First-principles data

We ran r²SCAN+rVV10 on a self-trapped hole in ordered GaSb0.75As0.25 (I-42m) (remark: no self-trapped carrier was found) and found that its stabilisation energy of the self-trapped state is 0.00 eV.
We ran r²SCAN with HSE06 band edges on a niobium-for-tantalum substitution in tantalum pentoxide (Cm) (crystallographic site 2a located at 0.48, 0, 0.45) (remark: further charges may be stable) and found that its number of unpaired electrons (q = 0) is 0.00 and its number of unpaired electrons (q = -1) is 1.
When Si on Al's site in In2AlAs3 (I-4m2) is calculated with DFT-HSE06, the (1+/0) level relative to the valence band maximum is 1.12 eV and the (1+/0) level's depth below the conduction band minimum is 0.00 eV.
We ran r²SCAN+rVV10 on the (10-10) HgGeTe surface (P3m1) (outermost layer a half-occupied layer of Ge, subsurface Te) and found that its electron work function is 4.73 eV.